Calculated properties

r2SCAN+rVV10 gives C8H12I2 (C2/c) a mean electron effective mass of 2.10 m_e.
r2SCAN+rVV10 predicts that C10H12Br4CoN2 (P-1) has an electron density of states mass of 8.2 m_e, an effective density of conduction states at 300 K of 5.9e+20 per cm³, a distance to the next conduction band of its spin of 0.01 eV, a distance to the conduction bottom of the other spin of 0.03 eV, a hole density of states mass of 16 m_e and an effective density of valence states at 300 K of 1.6e+21 per cm³.
r2SCAN meta-GGA gives Sr2PdAuGa4 (Amm2) a calculated band gap with spin-orbit coupling of 0.00 eV.
HSE06 hybrid DFT gives TlTiVO6 (P42nm) a calculated least direct gap of 1.92 eV, a calculated band gap with spin-orbit coupling of 1.93 eV and a calculated least direct gap with spin-orbit coupling of 1.93 eV.
r2SCAN meta-GGA gives AgPtAuF6 (P-31c) a field gradient Vzz (Ag) of 5.64 ×10²¹ V/m², a field gradient's asymmetry (Ag) of 0.00, a field gradient Vzz (F) of 20.4 ×10²¹ V/m² and a field gradient's asymmetry (F) of 0.30.
r2SCAN meta-GGA gives Pd4AgGa (Cmmm) a states at the Fermi level of 0.33 per eV per atom.
r2SCAN meta-GGA predicts that ScTaFeRu (F-43m) has a volume of 15.2 Å³/atom.
r2SCAN+rVV10 predicts that (H3O)2GeF6·2H2O (P21/c) has a distance to the next valence band of 0.00 eV.
r2SCAN meta-GGA predicts that Sr2EuAmO6 (P21/c) has an electrons per atom (filled shells, Eu 5d) of 1.2, a band centre from the valence band top (filled shells, Eu 5d) of -3.00 eV, an electrons per atom (filled shells, Eu 4f) of 6.2, a band centre from the valence band top (filled shells, Eu 4f) of -1.08 eV, an electrons per atom (filled shells, Am 6d) of 1.5 and a band centre from the valence band top (filled shells, Am 6d) of -3.37 eV.
HSE06 hybrid DFT gives LiAcSbH (P3m1) a calculated least direct gap of 1.97 eV, a calculated band gap with spin-orbit coupling of 1.89 eV and a calculated least direct gap with spin-orbit coupling of 1.89 eV.
r2SCAN meta-GGA predicts that SrRhF6 (R-3) has an electrons per atom (filled shells, Rh 4d) of 6.6, a band centre from the valence band top (filled shells, Rh 4d) of -3.32 eV, an electrons per atom (filled shells, F 2p) of 5.6 and a band centre from the valence band top (filled shells, F 2p) of -3.64 eV.
r2SCAN meta-GGA predicts that KAuSn3 (I4mm) has a states at Fermi level with spin-orbit coupling of 0.38 per eV per atom.